Calculated properties

The (11-23) surface plane of rhombohedral AlMn3Hf2 (space group R-3m) was studied in r²SCAN, where its workfunction equals 4.00 eV.

Within r²SCAN, the (11-20) surface plane of hexagonal Mn5Ge3C (space group P63/mcm) is found to have a workfunction of 4.59 eV.

The (103) surface plane of tetragonal GaMnAs2 (space group I-42d) was studied in r²SCAN, where its workfunction equals 5.13 eV.

Within r²SCAN, the (101) surface plane of monoclinic V2GeAs (space group P21/m) is found to have a workfunction of 4.63 eV.

Within r²SCAN, the (113) surface of Mn2Pd4As (space group P-4m2) is found to have a workfunction of 4.63 eV.

The (001) surface plane of tetragonal Zn2Ru4Fe2Mo2TiSb (space group I4/mmm) was studied in r²SCAN, where its workfunction equals 4.07 eV.

The (0001) surface of Ru3B (space group P6322) was studied in r²SCAN, where its workfunction equals 5.28 eV.

The (401) surface of Be3SiB2 (space group Pnma) was studied in r²SCAN, where its workfunction equals 4.24 eV.

The (10-14) surface plane of trigonal Sc3N (space group P-3m1) was studied in r²SCAN, where its workfunction equals 3.09 eV.

The (331) surface plane of cubic Zn2Mn (space group Fd-3m) was studied in r²SCAN, where its workfunction equals 4.02 eV.

The (110) surface plane of L21 GaVNi2 (ISPIN = 1) was studied in r²SCAN, where its workfunction equals 4.68 eV.

The (010) surface plane of orthorhombic Ni2FeGe3 (space group Pnma) was studied in r²SCAN, where its workfunction equals 4.66 eV.

Within r²SCAN, the (100) surface of Nb4W5Bi (space group P4/m) is found to have a workfunction of 4.15 eV.

Within r²SCAN, the (211) surface plane of full-Heusler TiCo2Ge is found to have a workfunction of 3.90 eV.

The (201) surface of Mn4CoGa (space group P42/mmc) was studied in r²SCAN, where its workfunction equals 3.98 eV.

The (130) surface plane of orthorhombic Mn3BC (space group Cmcm) was studied in r²SCAN, where its workfunction equals 4.54 eV.

Within r²SCAN, the (11-1) surface of V3CoNi2Si3 (space group P21/c) is found to have a workfunction of 4.51 eV.

The (0001) surface plane of trigonal Ir2Mn (space group P-3m1) was studied in r²SCAN, where its workfunction equals 5.15 eV.

The (133) surface plane of orthorhombic Mn6V2Nb (space group Fmmm) was studied in r²SCAN, where its workfunction equals 4.35 eV.

Within r2SCAN+rVV10, the (010) surface plane of orthorhombic AgPSe (space group Pnma) is found to have a workfunction of 5.21 eV.

The (100) surface plane of orthorhombic SnIn2Pd2Co4Sc3 (space group Immm) was studied in r²SCAN, where its workfunction equals 4.06 eV.

Within r²SCAN, the (0001) surface of Cs3AgI2 (space group P-3m1) is found to have a workfunction of 2.44 eV.

The (21-30) surface of D019 Fe3Ga (space group P63/mmc) was studied in r²SCAN, where its workfunction equals 4.32 eV.

The (111) surface plane of orthorhombic PdCo (space group Cmcm) was studied in r²SCAN, where its workfunction equals 4.79 eV.